Calculated properties

## AgLaSr₂Se₄ (P2/m)
r2SCAN+rVV10 results
formation energy: -1.87 eV per atom